* C3TaV5 [C2/m]: r2SCAN D_calc 7.52 g/cc, energy above the convex hull of competing phases 109 meV/atom, cohesion energy 6.50 eV atom⁻¹, Fermi-level density of states 0.65 per eV per atom
* As3IrSi3 [Cm]: r2SCAN, at 300 K with vibrations vibrationally corrected r²SCAN volume at room temperature 18.67 Å^3/atom